First-principles data

| Compound | Space group | System | Method | Remark | Result |
|---|---|---|---|---|---|
| CuIn3As2Se2 | P-4m2 | - | DFT (r2SCAN) | - | volume 27 Å³ per atom |
| AlTi5 | Cmmm | -1.6% (001) biaxial strain | DFT (r2SCAN) | - | energy relative to the unstrained cell 4.934 meV/atom; mean in-plane stress, positive in tension -2.528 GPa |
| MoRh6Sn | P4/mmm | +1% biaxial strain in the (001) plane | DFT (PBEsol) | - | volume 15 Å³ per atom |
| PdFeCl4 | I-4 | spins parallel | DFT (PBEsol) | - | largest spin moment on one atom 3.442 μB |
| ZrIr | Pmma | - | vdW-DF3-opt2 | - | density of states within about 0.4 eV of the Fermi level 0.711 states/eV per atom |
| Zn4NiPt5 | P4/mmm | - | DFT (r2SCAN) | - | density of states within about 0.2 eV of the Fermi level 0.406 states/eV per atom; spin polarisation near the Fermi level -28.63 %; largest spin moment on one atom 0.928 μB |
| HfPbS3 | R3c | -0.8% (0001) biaxial strain | GLLB-SC | - | calculated smallest direct gap 2.349 eV |
| ZnSi2O5 | C2/c | - | MACE-MPA-0 (machine-learned potential) | without LO-TO splitting | highest zone-center phonon frequency 997 cm⁻¹ |
| Al5Sb3Te3 | Pmm2 | +1.5% (001) biaxial strain, out-of-plane dimension fixed | DD-RSH-CAM | - | calculated smallest direct gap 1.508 eV |
| sodium disulfide | Cmce | [100]–[010] shear strain: +1.5% | vdW-DF-cx | - | hole mass (harmonic mean over directions) 1.543 m_e |
| CdGeCl4 | C2/m | - | GW (G0W0@HSE06) | - | calculated smallest direct gap 5.123 eV |
| CrBiTe2 | R-3m | at 1.5 GPa | DFT (PBEsol) | - | volume 27 Å³ per atom |